{"compound": "YSc3As4", "space_group": "Cmmm", "method": "DFT (r2SCAN)", "reflectance (450 nm) [%]": 40, "reflectance (550 nm) [%]": 40, "reflectance (633 nm) [%]": 42, "reflectance (650 nm) [%]": 42}
{"compound": "Y2ScRhGa3Sn2", "space_group": "Amm2", "method": "DFT (r2SCAN)", "states at the Fermi level per eV per atom of its element (Sn 5p)": 0.14}
{"compound": "Mg2Co3Si", "space_group": "R-3m", "method": "DFT (r2SCAN)", "quadrupole coupling size (Co) [MHz]": 12.2, "highest NQR line (Co) [MHz]": 2.56, "field gradient Vzz (Si) [×10²¹ V/m²]": -4.19, "field gradient's asymmetry (Si)": 0.00}
{"compound": "Y2HfPt2", "space_group": "P4/mbm", "method": "DFT (r2SCAN)", "resistivity times mean free path along worst axis [×10⁻¹⁶ Ω m²]": 18.3}
{"compound": "Ca2PdPt3Sb4", "space_group": "P-4m2", "method": "DFT (r2SCAN)", "absorption of a small sphere in water (400 to 700 nm) [μm²/μm³]": 24, "absorption of a small sphere in water (700 to 1350 nm) [μm²/μm³]": 6.3}
{"compound": "KBiIn2Cl6", "space_group": "R3", "method": "r2SCAN+rVV10", "energy above hull [meV/atom]": 129, "cohesive energy [eV/atom]": 3.00, "density [g/cm³]": 3.68, "formation energy with spin-orbit coupling [eV/atom]": -1.286}
{"compound": "PS2F", "space_group": "Pnna", "method": "r2SCAN+rVV10", "elastic constant (C11) [GPa]": 146, "elastic constant (C12) [GPa]": 0.5, "elastic constant (C13) [GPa]": 7.0, "elastic constant (C22) [GPa]": 23.1, "elastic constant (C23) [GPa]": 4.4, "elastic constant (C33) [GPa]": 19.1}
{"compound": "Au3Sn2Bi2", "space_group": "C2/m", "method": "r2SCAN+rVV10", "electrons per atom (filled shells, Au 5d)": 9.6, "band centre from the Fermi level (filled shells, Au 5d) [eV]": -5.16, "electrons per atom (filled shells, Sn 5s)": 1.7, "band centre from the Fermi level (filled shells, Sn 5s) [eV]": -7.15, "electrons per atom (filled shells, Sn 5p)": 2.6, "band centre from the Fermi level (filled shells, Sn 5p) [eV]": -3.37}
{"compound": "Ti2Ni2GeSb", "space_group": "I-42d", "method": "DFT (r2SCAN)", "states at the Fermi level per eV per atom of its element (Ti 3d)": 1.02, "states at the Fermi level per eV per atom of its element (Ni 3d)": 0.41, "states at the Fermi level per eV per atom of its element (Ge 4s)": 0.007, "states at the Fermi level per eV per atom of its element (Ge 4p)": 0.16, "states at the Fermi level per eV per atom of its element (Sb 5s)": 0.009, "states at the Fermi level per eV per atom of its element (Sb 5p)": 0.14}
{"compound": "CsNaGe2Cl6", "space_group": "C2/c", "method": "r2SCAN+rVV10", "mean Bader charge (Cs) [e]": 0.88, "mean Bader charge (Na) [e]": 0.90, "mean Bader charge (Ge) [e]": 1.09, "mean Bader charge (Cl) [e]": -0.66}
{"compound": "La2CuFeO6", "space_group": "C2/m", "method": "r2SCAN+U", "mean Bader charge (La) [e]": 2.16, "mean Bader charge (Cu) [e]": 1.36, "mean Bader charge (Fe) [e]": 1.90, "mean Bader charge (O) [e]": -1.26}
{"compound": "Ra2HgF8", "space_group": "Immm", "method": "DFT (r2SCAN)", "mean Bader basin volume (Ra) [Å³]": 25.9, "mean Bader basin volume (Hg) [Å³]": 15.0, "mean Bader basin volume (F) [Å³]": 14.2}